compound & theory & TO phonon at Γ [cm⁻¹] & observed \\
\hline
3C-AlN & DFT-LDA & 664 & zone-centre TO phonon = 655 cm⁻¹ (zincblende) \\
B1 YbTe & PBE0 & 103 & zone-centre TO phonon = 98 cm⁻¹ (IR) \\